formula & symmetry & functional & remark & formation energy per atom [eV per atom] \\
\hline
MnTa & #221 & DFT-HSE06 & doubtful: it includes the strain energy of another functional's geometry & 0.37 \\
C₄MoTi₄W & #6 & DFT-r2SCAN & - & -0.77 \\
LaPdPtY & #216 & SCAN & - & -1.11 \\
Mn₂NiSi & #123 & PET-OMat-S (machine-learned potential) & - & -0.31 \\